copper(II) sulphide (Fm3̄m); GGA-PBE; volumetric mass density 5.43 g cm⁻³; E_hull (compound itself excluded from the hull) 126 meV/atom; cohesive energy (E_coh) 3.37 eV per atom; N(EF) 0.54 per eV per atom; vs expt.: CuS (P63/mmc): cohesive energy 668 kJ/mol (heats of formation); CuS (covellite, P63/mmc): density 4.681 g/cm³